formula	system	functional	remark	result
gas-phase ion-pair formation e⁻ + NMe2Pr → CH3NCH2CH2CH3⁺ (rearranged) + CH3⁻ + e⁻	parent molecule: N,N-dimethylpropylamine	CCSD(T)//ωB97X-D3(BJ)	not checked against measurements	minimum energy thermochemically required for the reaction at 0 K 8.33 eV
amorphous InGaZnO4 of low density (5.24 g/cm³)	Zn atom (neighbours O at 1.91, 1.94 and 1.95 Å; nearest metal Ga at 3.02 Å; 3.47 Å from the defect) at interstitial H (charge +1; as a hydroxyl; nearest metals Zn at 2.6 Å, Zn at 2.6 Å, In at 2.8 Å, In at 2.9 Å and Ga at 3.2 Å)	DFT (r2SCAN)	such values missed their lab check; a learned potential made the glass	nuclear quadrupole coupling constant C_Q of ⁶⁷Zn 46.4 MHz; electric field gradient asymmetry parameter 0.40
clean Rh(111)	P atom (bonded to 3 H, and to Rh of the surface) of intact adsorbed PH3, 1.01 nm⁻² coverage	RPBE ΔSCF on r²SCAN+rVV10 geometries	not checked against measurements; at best metastable, as a reacted form is lower	XPS chemical shift of P 2p3/2 vs. P bonded to 3 H in PH3(g) (adsorbate-free surface work function added) -1.38 eV
pair of neutral Se and Sb atoms in vacuum	lowest potential curve found, separated-atom asymptote set to zero	scalar-relativistic Hartree-Fock	not checked against measurements	pair interaction energy at an interatomic distance of 2.2 Å -0.471 eV